First-principles data

Task: estimate the DFT (r2SCAN) result for germanium replacing gallium (Ge_Ga) (site 1 of 4) in ordered In0.375Ga0.625P (Fmm2) (1 in 10).
Answer: energy of substitution 1.86 eV

Task: estimate the hybrid DFT (HSE06) result for antimony replacing tin (Sb_Sn) (site 3 of 4) in La3Ru2Sn7 (P2/m) (1 in 14).
Answer: energy of substitution -0.32 eV

Task: estimate the hybrid DFT (HSE06) result for gold replacing nickel (Au_Ni) in Ni2O7PV (Cm) (1 in 6).
Answer: energy of substitution 4.32 eV

Task: estimate the DFT (r2SCAN) result for bismuth replacing germanium (Bi_Ge) (next to 1 Ge and 3 Sn) in Ge5Si2Sn5 (Pm) (1 in 10) (remark: doubtful).
Answer: energy of substitution 0.88 eV

Q: What does PET-OMat-S+D3(BJ) (machine-learned potential) give for rubidium replacing barium (Rb_Ba) in ordered Ba0.5Ca0.5O (Pnma) (1 in 8)?
A: The energy of substitution is 3.49 eV.

Task: estimate the DFT (LDA) result for Cl substituting for O in Sn2OF5 (C2/m) (1 in 4) (remark: doubtful: it includes the strain energy of another functional's geometry).
Answer: energy of substitution 3.69 eV

Q: What does hybrid DFT (HSE06) give for bismuth replacing tin (Bi_Sn) in CoSn2Ta6 (P31m) (1 in 6) (remark: doubtful: it includes the strain energy of another functional's geometry)?
A: The energy of substitution is 1.24 eV.

Q: What does DFT (r2SCAN) give for Re substituting for Ti in MoSi2-type Ti2Pd (I4/mmm) (1 in 18)?
A: The energy of substitution is 0.96 eV.

Q: What does DFT-PBEsol give for hafnium replacing tantalum (Hf_Ta) in Nb4Si5Ta2 (C2/c) (1 in 8)?
A: The energy of substitution is -0.02 eV.

Q: What does DFT (r2SCAN) give for tungsten replacing molybdenum (W_Mo) in vanadyl molybdate (P4/n) (1 in 4) (remark: doubtful)?
A: The energy of substitution is -0.69 eV.

Task: estimate the DFT-PBEsol result for antimony replacing tellurium (Sb_Te) (site 4 of 5) in ordered Cd0.2Hg0.6Zn0.2Te (R3m) (1 in 20).
Answer: energy of substitution 1.27 eV

Task: estimate the DFT-PBEsol result for molybdenum replacing vanadium (Mo_V) (site 2 of 3) in IrV7 (I4/mmm) (1 in 28).
Answer: energy of substitution -0.10 eV

Q: What does hybrid DFT (HSE06) give for Cl substituting for O (site 2 of 4) in Sc3AlO6 (Cmc21) (1 in 24) (remark: doubtful: it includes the strain energy of another functional's geometry)?
A: The energy of substitution is 6.12 eV.

Q: What does DFT (r2SCAN) give for tin replacing arsenic (Sn_As) (site 2 of 2) in ordered InP0.4As0.6 (F222) (1 in 9)?
A: The energy of substitution is 1.74 eV.

Task: estimate the DFT-PBEsol result for gallium replacing zinc (Ga_Zn) in Sc4Zn (I4/mmm) (1 in 5).
Answer: energy of substitution -0.71 eV

Task: estimate the DFT (r2SCAN) result for manganese replacing indium (Mn_In) in indium bismuthide (P4/nmm) (1 in 16) (remark: doubtful).
Answer: energy of substitution 0.75 eV

Task: estimate the r²SCAN+rVV10 result for cobalt replacing gallium (Co_Ga) in cubic spinel zinc gallate (1 in 8).
Answer: energy of substitution 1.89 eV

Q: What does SevenNet-l3i5 (machine-learned potential) give for copper replacing iron (Cu_Fe) in AlFeRu2 (R-3m) (1 in 8)?
A: The energy of substitution is 1.15 eV.

Q: What does hybrid DFT (HSE06) give for hafnium replacing scandium (Hf_Sc) in Li2ScSe4Y (P2/m) (1 in 4) (remark: doubtful: it includes the strain energy of another functional's geometry)?
A: The energy of substitution is 1.79 eV.

Task: estimate the DFT-PBEsol result for tin replacing zinc (Sn_Zn) in zinc telluride (P6422) (1 in 12).
Answer: energy of substitution 0.81 eV

Task: estimate the hybrid DFT (HSE06) result for Hg substituting for Ga (site 1 of 5) in Ga5AlP3As3 (P3m1) (1 in 15).
Answer: energy of substitution 1.94 eV

Task: estimate the DFT-PBEsol result for phosphorus replacing antimony (P_Sb) in GeSbV6 (Pm-3) (1 in 4).
Answer: energy of substitution -1.88 eV

Task: estimate the hybrid DFT (HSE06) result for Mg substituting for Cd in chalcopyrite CdSnAs2 (I-42d) (1 in 8) (remark: doubtful: it includes the strain energy of another functional's geometry).
Answer: energy of substitution -0.82 eV

Task: estimate the hybrid DFT (HSE06) result for nickel replacing rhodium (Ni_Rh) (next to 6 Al and 3 U) in AlRhU (P-62m) (1 in 9) (remark: doubtful: it includes the strain energy of another functional's geometry).
Answer: energy of substitution 1.26 eV